La4Ag3Ga (space group P4/mmm)
functional: r2SCAN meta-GGA
optical reflectivity R at 450 nm: 48 %
optical reflectivity R at 550 nm: 55 %
optical reflectivity R at 633 nm: 56 %
optical reflectivity R at 650 nm: 57 %

MgPtZn2 (space group I4/mmm)
functional: r2SCAN meta-GGA
E_form: -0.54 eV per atom

KTi2Br6 (space group C2/m)
functional: r2SCAN+U+rVV10 shifted to the HSE06 gap
refractive index n (λ → ∞): 2.28
high-frequency dielectric constant ε_∞: 5.19
refractive index at a wavelength of 589 nm: 1.80
birefringence Δn at long wavelengths: 1.037
Δn at 589 nm: 0.412
direct optical absorption onset E_onset at 1 μm⁻¹: 0.80 eV

CuNpCl6 (space group C2/m)
functional: r2SCAN+rVV10
hole effective mass parallel to the layers: 7.8 m_0
valence band DOS mass: 9.5 m_0
hole effective density of states (Nv) at room temperature: 7.4e+20 cm⁻³
energy separation to the next valence band of the same spin: 0.00 eV
energy distance to the opposite-spin VBM: 0.46 eV